| Formula | Symmetry | Case | Method | Remark | Result |
|---|---|---|---|---|---|
| B4N3P(010) slab | #8 | 4.1-Å-thick slab | r²SCAN | - | ionization potential 6.04 eV |
| ZrTe5 | #63 | 2D sheet, 2-layer slab | r2SCAN+D3(BJ) | doubtful | cleavage energy 0.29 J/m2 |
| ScCdInO4 | #160 | neutral antisite scandium on the cadmium sublattice, 49-atom supercell | r²SCAN | - | calculated widest gap near the Fermi level 1.998 eV; calculated gap between filled and empty levels 0.000 eV |
| Pt4SSe6Te | P3m1 | Bi substituting for Se (site 3 of 6), 1 in 24 | PBE+D3(BJ) | - | density of states within about 0.4 eV of the Fermi level 0.293 states/eV per atom |